DFT results

Crystal & Symmetry & Case & Method & Result \\
\hline
ZrSnS$_{3}$Se & Pmn2$_{1}$, No. 31 & two-dimensional crystal, 3 layers & r2SCAN+D3(BJ)-ATM & cleavage energy E$_{cl}$ 0.2 J m⁻² \\
intermetallic Sc$_{5}$MnCu$_{4}$ & P4/mmm, No. 123 & (110) facet, 9.0 Å film & DFT (r2SCAN) & average DOS within approximately ±0.2 eV of the Fermi level 0.904 states/eV per atom; spin polarization near the Fermi level -8.40 %; maximum local spin moment 3.885 μ_B \\